MACE-MPA-0+D3(BJ) (machine-learned potential) gives Sn5O6 (P21/c) (+1% uniaxial strain along [001]) a strain-induced change in total energy of 0.340 meV/atom and an axial stress under uniaxial loading (tensile positive) of 0.624 GPa.